Computed values

## MgO (Fm-3m), Se on O's site, neutral, 1e20 defects/cm³
r2SCAN + T-matrix and Boltzmann transport results
remark: this method missed its lab check
mean phonon-defect scattering rate from the force-constant change alone (2 THz): 0.21 ns⁻¹
mean phonon-defect scattering rate from the force-constant change alone (3 THz): 1.5 ns⁻¹
mean phonon-defect scattering rate from the force-constant change alone (4 THz): 7.1 ns⁻¹
mean phonon-defect scattering rate from the force-constant change alone (6 THz): 170 ns⁻¹
mean phonon-defect scattering rate from the force-constant change alone (8 THz): 210 ns⁻¹
mean phonon-defect scattering rate from the force-constant change alone (12 THz): 240 ns⁻¹

## 4H-SiC (P63mc), V on C's site, 4H polytype, quasi-cubic (k) C site, neutral, 3 unpaired electrons, V relaxed off the site, like an interstitial beside a vacancy, 1e20 defects/cm³
PBEsol (partly with r2SCAN force constants) + T-matrix and Boltzmann transport results
remark: the same calculation in r2SCAN missed its lab check; leaves out scattering by the defect's spin or reorientation; from a small supercell, whose images affect the defect strongly
mean phonon-defect scattering rate from the force-constant change alone (2 THz): 0.41 ns⁻¹
mean phonon-defect scattering rate from the force-constant change alone (3 THz): 2.5 ns⁻¹
mean phonon-defect scattering rate from the force-constant change alone (4 THz): 11 ns⁻¹
mean phonon-defect scattering rate from the force-constant change alone (6 THz): 140 ns⁻¹
mean phonon-defect scattering rate from the force-constant change alone (8 THz): 190 ns⁻¹
mean phonon-defect scattering rate from the force-constant change alone (12 THz): 170 ns⁻¹

## corundum-type gallium oxide, iron-on-gallium substitution, neutral defect with 5 unpaired electrons, concentration 1 × 10²⁰ cm⁻³
PBEsol (partly with r2SCAN force constants) + T-matrix and Boltzmann transport results
remark: the same calculation in r2SCAN missed its lab check; leaves out scattering by the defect's spin or reorientation
mean phonon-defect scattering rate from the force-constant change alone (1.5 THz): 0.042 ns⁻¹
mean phonon-defect scattering rate from the force-constant change alone (2 THz): 0.15 ns⁻¹
mean phonon-defect scattering rate from the force-constant change alone (3 THz): 1.3 ns⁻¹
mean phonon-defect scattering rate from the force-constant change alone (4 THz): 6.9 ns⁻¹
mean phonon-defect scattering rate from the force-constant change alone (6 THz): 6.6 ns⁻¹
mean phonon-defect scattering rate from the force-constant change alone (8 THz): 14 ns⁻¹

## zinc-blende gallium arsenide, interstitial aluminum atom, defects of charge +3 at 1 × 10²⁰ cm⁻³, no scattering by free electrons or holes
HSE06 (partly with r2SCAN force constants) + T-matrix and Boltzmann transport results
remark: the same calculation in r2SCAN missed its lab check on dopants that give free carriers; the defect's scattering is probably a little low
mean phonon-defect scattering rate from the force-constant change alone (0.5 THz): 0.0082 ns⁻¹
mean phonon-defect scattering rate from the force-constant change alone (1 THz): 0.20 ns⁻¹
mean phonon-defect scattering rate from the force-constant change alone (1.5 THz): 3.0 ns⁻¹
mean phonon-defect scattering rate from the force-constant change alone (2 THz): 62 ns⁻¹
mean phonon-defect scattering rate from the force-constant change alone (3 THz): 54 ns⁻¹
mean phonon-defect scattering rate from the force-constant change alone (4 THz): 210 ns⁻¹

## diamond (carbon), substitutional niobium, charge state -1, 2 unpaired electrons, free-carrier scattering neglected, defect concentration 1 × 10²⁰ cm⁻³
HSE06 (partly with r2SCAN force constants) + T-matrix and Boltzmann transport results
remark: the same calculation in r2SCAN missed its lab check on dopants that give free carriers; leaves out scattering by the defect's spin or reorientation; from a small supercell, whose images affect the defect strongly
mean phonon-defect scattering rate from the force-constant change alone (4 THz): 0.86 ns⁻¹
mean phonon-defect scattering rate from the force-constant change alone (6 THz): 5.6 ns⁻¹
mean phonon-defect scattering rate from the force-constant change alone (8 THz): 35 ns⁻¹
mean phonon-defect scattering rate from the force-constant change alone (12 THz): 200 ns⁻¹
mean phonon-defect scattering rate from the force-constant change alone (16 THz): 160 ns⁻¹
mean phonon-defect scattering rate from the force-constant change alone (24 THz): 130 ns⁻¹

## wurtzite aluminum nitride (P6_3mc), calcium-on-aluminum substitution, defects of charge -1 at 1 × 10²⁰ cm⁻³, no scattering by free electrons or holes
r2SCAN + T-matrix and Boltzmann transport results
remark: this method missed its lab check on dopants that give free carriers; the defect's scattering is probably a little low
mean phonon-defect scattering rate from the force-constant change alone (2 THz): 0.68 ns⁻¹
mean phonon-defect scattering rate from the force-constant change alone (3 THz): 4.6 ns⁻¹
mean phonon-defect scattering rate from the force-constant change alone (4 THz): 27 ns⁻¹
mean phonon-defect scattering rate from the force-constant change alone (6 THz): 200 ns⁻¹
mean phonon-defect scattering rate from the force-constant change alone (8 THz): 90 ns⁻¹
mean phonon-defect scattering rate from the force-constant change alone (12 THz): 40 ns⁻¹

## baddeleyite-type hafnium oxide, interstitial lithium atom, defects of charge +1 at 1 × 10²⁰ cm⁻³, no scattering by free electrons or holes
r2SCAN + T-matrix and Boltzmann transport results
remark: this method missed its lab check on dopants that give free carriers; the defect's scattering is probably a little low; the host's anharmonic force constants fit less well than usual
mean phonon-defect scattering rate from the force-constant change alone (1.5 THz): 0.87 ns⁻¹
mean phonon-defect scattering rate from the force-constant change alone (2 THz): 2.8 ns⁻¹
mean phonon-defect scattering rate from the force-constant change alone (3 THz): 27 ns⁻¹
mean phonon-defect scattering rate from the force-constant change alone (4 THz): 34 ns⁻¹
mean phonon-defect scattering rate from the force-constant change alone (6 THz): 61 ns⁻¹
mean phonon-defect scattering rate from the force-constant change alone (8 THz): 66 ns⁻¹

## zinc-blende boron phosphide (F-43m), antimony-on-boron substitution, charge state +1, 1 unpaired electron, free-carrier scattering neglected, defect concentration 1 × 10²⁰ cm⁻³
PBEsol (partly with r2SCAN force constants) + T-matrix and Boltzmann transport results
remark: the same calculation in r2SCAN missed its lab check on dopants that give free carriers; leaves out scattering by the defect's spin or reorientation; from a small supercell, whose images affect the defect strongly
mean phonon-defect scattering rate from the force-constant change alone (1.5 THz): 0.15 ns⁻¹
mean phonon-defect scattering rate from the force-constant change alone (2 THz): 0.53 ns⁻¹
mean phonon-defect scattering rate from the force-constant change alone (3 THz): 3.8 ns⁻¹
mean phonon-defect scattering rate from the force-constant change alone (4 THz): 50 ns⁻¹
mean phonon-defect scattering rate from the force-constant change alone (6 THz): 80 ns⁻¹
mean phonon-defect scattering rate from the force-constant change alone (8 THz): 110 ns⁻¹

## zinc-blende gallium phosphide, silicon-on-phosphorus substitution, defects of charge -1 at 1 × 10²⁰ cm⁻³, no scattering by free electrons or holes
r2SCAN + T-matrix and Boltzmann transport results
remark: this method missed its lab check on dopants that give free carriers; the defect's scattering is probably a little low
mean phonon-defect scattering rate from the force-constant change alone (0.5 THz): 0.00077 ns⁻¹
mean phonon-defect scattering rate from the force-constant change alone (1 THz): 0.014 ns⁻¹
mean phonon-defect scattering rate from the force-constant change alone (1.5 THz): 0.096 ns⁻¹
mean phonon-defect scattering rate from the force-constant change alone (2 THz): 0.59 ns⁻¹
mean phonon-defect scattering rate from the force-constant change alone (3 THz): 16 ns⁻¹

## cubic aluminum arsenide, nitrogen-on-arsenic substitution, neutral defects at 1e20 cm⁻³
HSE06 (partly with r2SCAN force constants) + T-matrix and Boltzmann transport results
remark: the same calculation in r2SCAN missed its lab check
mean phonon-defect scattering rate from the force-constant change alone (0.5 THz): 0.0029 ns⁻¹
mean phonon-defect scattering rate from the force-constant change alone (1 THz): 0.072 ns⁻¹
mean phonon-defect scattering rate from the force-constant change alone (1.5 THz): 0.73 ns⁻¹
mean phonon-defect scattering rate from the force-constant change alone (2 THz): 4.0 ns⁻¹
mean phonon-defect scattering rate from the force-constant change alone (3 THz): 43 ns⁻¹
mean phonon-defect scattering rate from the force-constant change alone (4 THz): 96 ns⁻¹

## ZnInGaO4 (R3m), Se on O's site, ordered model, (1 Ga + 3 Zn)-coordinated O site, neutral, 1e20 defects/cm³
PBEsol (partly with r2SCAN force constants) + T-matrix and Boltzmann transport results
remark: the same calculation in r2SCAN missed its lab check; the real, disordered material conducts heat much less well
mean phonon-defect scattering rate from the force-constant change alone (0.5 THz): 0.0098 ns⁻¹
mean phonon-defect scattering rate from the force-constant change alone (1 THz): 0.20 ns⁻¹
mean phonon-defect scattering rate from the force-constant change alone (1.5 THz): 1.6 ns⁻¹
mean phonon-defect scattering rate from the force-constant change alone (2 THz): 18 ns⁻¹
mean phonon-defect scattering rate from the force-constant change alone (3 THz): 61 ns⁻¹
mean phonon-defect scattering rate from the force-constant change alone (4 THz): 50 ns⁻¹

## wurtzite ZnO (P63mc), Sc on Zn's site, charge +1, no free-carrier scattering, 1e20 defects/cm³
PBEsol (partly with r2SCAN force constants) + T-matrix and Boltzmann transport results
remark: the same calculation in r2SCAN missed its lab check on dopants that give free carriers; the defect's scattering is probably a little low
mean phonon-defect scattering rate from the force-constant change alone (1.5 THz): 1.4 ns⁻¹
mean phonon-defect scattering rate from the force-constant change alone (2 THz): 5.0 ns⁻¹
mean phonon-defect scattering rate from the force-constant change alone (3 THz): 15 ns⁻¹
mean phonon-defect scattering rate from the force-constant change alone (4 THz): 10 ns⁻¹

## β-silicon nitride, iron-on-silicon substitution, charge state -1, 5 unpaired electrons, free-carrier scattering neglected, defect concentration 1 × 10²⁰ cm⁻³
r2SCAN + T-matrix and Boltzmann transport results
remark: this method missed its lab check on dopants that give free carriers; the defect's scattering is probably a little low; leaves out scattering by the defect's spin or reorientation; this method makes the pure crystal's conductivity far too high
mean phonon-defect scattering rate from the force-constant change alone (2 THz): 0.42 ns⁻¹
mean phonon-defect scattering rate from the force-constant change alone (3 THz): 5.2 ns⁻¹
mean phonon-defect scattering rate from the force-constant change alone (4 THz): 8.5 ns⁻¹
mean phonon-defect scattering rate from the force-constant change alone (6 THz): 70 ns⁻¹
mean phonon-defect scattering rate from the force-constant change alone (8 THz): 130 ns⁻¹
mean phonon-defect scattering rate from the force-constant change alone (12 THz): 99 ns⁻¹

## α-alumina, fluorine-on-oxygen substitution, defects of charge +1 at 1 × 10²⁰ cm⁻³, no scattering by free electrons or holes
r2SCAN + T-matrix and Boltzmann transport results
remark: this method missed its lab check on dopants that give free carriers; the defect's scattering is probably a little low
mean phonon-defect scattering rate from the force-constant change alone (2 THz): 0.15 ns⁻¹
mean phonon-defect scattering rate from the force-constant change alone (3 THz): 0.81 ns⁻¹
mean phonon-defect scattering rate from the force-constant change alone (4 THz): 2.8 ns⁻¹
mean phonon-defect scattering rate from the force-constant change alone (6 THz): 19 ns⁻¹
mean phonon-defect scattering rate from the force-constant change alone (8 THz): 41 ns⁻¹
mean phonon-defect scattering rate from the force-constant change alone (12 THz): 78 ns⁻¹

## zinc-blende AlP (F-43m), Ge on Al's site, charge +1, no free-carrier scattering, 1e20 defects/cm³
PBEsol (partly with r2SCAN force constants) + T-matrix and Boltzmann transport results
remark: the same calculation in r2SCAN missed its lab check on dopants that give free carriers; the defect's scattering is probably a little low
mean phonon-defect scattering rate from the force-constant change alone (1 THz): 0.012 ns⁻¹
mean phonon-defect scattering rate from the force-constant change alone (1.5 THz): 0.077 ns⁻¹
mean phonon-defect scattering rate from the force-constant change alone (2 THz): 0.29 ns⁻¹
mean phonon-defect scattering rate from the force-constant change alone (3 THz): 4.5 ns⁻¹
mean phonon-defect scattering rate from the force-constant change alone (4 THz): 19 ns⁻¹
mean phonon-defect scattering rate from the force-constant change alone (6 THz): 27 ns⁻¹

## zinc-blende GeSi (F-43m), Bi on Si's site, ordered model, charge +1, no free-carrier scattering, 1e20 defects/cm³
PBEsol (partly with r2SCAN force constants) + T-matrix and Boltzmann transport results
remark: the same calculation in r2SCAN missed its lab check on dopants that give free carriers; from a small supercell, whose images affect the defect strongly; the real, disordered material conducts heat much less well
mean phonon-defect scattering rate from the force-constant change alone (0.5 THz): 0.0033 ns⁻¹
mean phonon-defect scattering rate from the force-constant change alone (1 THz): 0.064 ns⁻¹
mean phonon-defect scattering rate from the force-constant change alone (1.5 THz): 0.56 ns⁻¹
mean phonon-defect scattering rate from the force-constant change alone (2 THz): 12 ns⁻¹
mean phonon-defect scattering rate from the force-constant change alone (3 THz): 38 ns⁻¹
mean phonon-defect scattering rate from the force-constant change alone (4 THz): 30 ns⁻¹

## zinc-blende GaSb (F-43m), C on Sb's site, charge -1, no free-carrier scattering, 1e20 defects/cm³
PBEsol (partly with r2SCAN force constants) + T-matrix and Boltzmann transport results
remark: the same calculation in r2SCAN missed its lab check on dopants that give free carriers; the defect's scattering is probably a little low; the host's gap nearly or wholly closes in this functional
mean phonon-defect scattering rate from the force-constant change alone (0.5 THz): 0.026 ns⁻¹
mean phonon-defect scattering rate from the force-constant change alone (1 THz): 1.1 ns⁻¹
mean phonon-defect scattering rate from the force-constant change alone (1.5 THz): 32 ns⁻¹
mean phonon-defect scattering rate from the force-constant change alone (2 THz): 87 ns⁻¹
mean phonon-defect scattering rate from the force-constant change alone (3 THz): 7.5 ns⁻¹

## bixbyite indium oxide (Ia-3), arsenic-on-indium substitution, S6 site of the In sublattice, net charge +2, 1x10^20 defects per cm^3, ignoring scattering by free electrons and holes
PBEsol (partly with r2SCAN force constants) + T-matrix and Boltzmann transport results
remark: the same calculation in r2SCAN missed its lab check on dopants that give free carriers; the defect's scattering is probably a little low
mean phonon-defect scattering rate from the force-constant change alone (0.5 THz): 0.012 ns⁻¹
mean phonon-defect scattering rate from the force-constant change alone (1 THz): 0.19 ns⁻¹
mean phonon-defect scattering rate from the force-constant change alone (1.5 THz): 1.0 ns⁻¹
mean phonon-defect scattering rate from the force-constant change alone (2 THz): 3.7 ns⁻¹
mean phonon-defect scattering rate from the force-constant change alone (3 THz): 41 ns⁻¹
mean phonon-defect scattering rate from the force-constant change alone (4 THz): 73 ns⁻¹

## diamond cubic Si (Fd-3m), interstitial F, charge -1, no free-carrier scattering, 1e20 defects/cm³
HSE06 (partly with r2SCAN force constants) + T-matrix and Boltzmann transport results
remark: the same calculation in r2SCAN missed its lab check on dopants that give free carriers
mean phonon-defect scattering rate from the force-constant change alone (1 THz): 0.029 ns⁻¹
mean phonon-defect scattering rate from the force-constant change alone (1.5 THz): 0.17 ns⁻¹
mean phonon-defect scattering rate from the force-constant change alone (2 THz): 0.78 ns⁻¹
mean phonon-defect scattering rate from the force-constant change alone (3 THz): 100 ns⁻¹
mean phonon-defect scattering rate from the force-constant change alone (4 THz): 110 ns⁻¹
mean phonon-defect scattering rate from the force-constant change alone (6 THz): 55 ns⁻¹

## c-boron nitride, interstitial hydrogen atom, defects of charge +1 at 1 × 10²⁰ cm⁻³, no scattering by free electrons or holes
HSE06 (partly with r2SCAN force constants) + T-matrix and Boltzmann transport results
remark: the same calculation in r2SCAN missed its lab check on dopants that give free carriers; the defect's scattering is probably a little low; from a small supercell, whose images affect the defect strongly; rough, as an atom is too loosely held to be harmonic
mean phonon-defect scattering rate from the force-constant change alone (3 THz): 0.26 ns⁻¹
mean phonon-defect scattering rate from the force-constant change alone (4 THz): 0.97 ns⁻¹
mean phonon-defect scattering rate from the force-constant change alone (6 THz): 9.4 ns⁻¹
mean phonon-defect scattering rate from the force-constant change alone (8 THz): 110 ns⁻¹
mean phonon-defect scattering rate from the force-constant change alone (12 THz): 58 ns⁻¹
mean phonon-defect scattering rate from the force-constant change alone (16 THz): 52 ns⁻¹